DFT results

We ran SCAN+rVV10 on the SrSnTeO6 (11-20) surface (P312, #149) (10.7 Å film) and found that its electron affinity is 4.85 eV. When the (11-20) surface of Cs3Rb2CuSb2 (R-3m) (12.5 Å film) is calculated with HSE06, the electron affinity is 1.65 eV. We ran PBEsol on the FrOsF6 (11-20) surface (R-3, #148) (4.0 Å film) and found that its electron affinity is 5.12 eV. We ran r2SCAN on the ullmannite-type IrBiTe (001) surface (13.0 Å film) and found that its electron affinity is 4.43 eV. When the ordered FrBr0.8I0.2 (100) surface (Immm, #71) (10.5 Å film) is calculated with r2SCAN, the electron affinity is 1.42 eV. We ran sX-LDA on the ordered AlP0.5As0.5 (100) surface (Pca2_1, #29) (13.6 Å film) and found that its electron affinity is 4.33 eV. When the SnSi3C2Ge2 (110) surface (Fmm2, #42) (12.3 Å film) is calculated with HSE06, the electron affinity is 4.34 eV. We ran BEEF-vdW on the (101) surface of SrGaAlSe4 (P4/nbm) (7.2 Å film) and found that its electron affinity is 3.95 eV.